Calculated properties

Compound & Space group & Functional & Remark & Heat of formation [eV/atom] \\
\hline
AlWSrBaO6 & F-43m & HSE & - & -2.70 \\
MoCu3Zn2 & P4/mmm & LAK & doubtful: it includes the strain energy of another functional's geometry & 0.06 \\
L12 Pd3Pt & Pm-3m & SCAN & - & -0.03 \\
La-Pd-Ga compound LaPdGa5 & P4/mmm & WC & - & -0.56 \\
Rb3YI6 (rubidium yttrium iodide) & R-3 & r²SCAN & - & -1.85 \\
Ca-Ni-Li-Zn compound CaNi2LiZn2 & P-3m1 & r²SCAN & - & -0.12 \\
Ag2GeSeTe2 & Cmc21 & r²SCAN & - & -0.12 \\
ordered CuBS0.5Te1.5 & C2 & WC & doubtful: it includes the strain energy of another functional's geometry & 0.07 \\
scandium disilicide & P6/mmm & DFT-LDA & - & -0.47 \\
Ti2Ge5C7 & R3m & HSE & - & 0.22 \\
ordered Sn0.75Si0.25O2 & R-3 & HSE & doubtful: it includes the strain energy of another functional's geometry & -1.75 \\
silver indium sulfide & P3m1 & r²SCAN & - & -0.48 \\
ordered AgGaS0.5Te1.5 & C2 & PET-MAD-S 1.6 (machine-learned potential) & - & -0.41 \\
Ca-Zn-Ga compound CaZnGa3 & I-4m2 & DFT-LDA & doubtful: it includes the strain energy of another functional's geometry & -0.42 \\
Na2Ag2ThS4 (sodium silver thorium sulfide) & C2/m & rev-vdW-DF2 & doubtful: it includes the strain energy of another functional's geometry & -1.18 \\
La3As2O & Immm & DFT-LDA & doubtful: it includes the strain energy of another functional's geometry & -1.93 \\